Compound  Case  Theory  Enthalpy of mixing from the two-dimensional end members Pt₃S₂Se₄ and Pt₃S₂Te₄ of the same structure type [meV per atom]
Pt₃S₂Te₂Se₂  atomically thin sheet  PET-MAD-S 1.6 (machine-learned potential)  4.413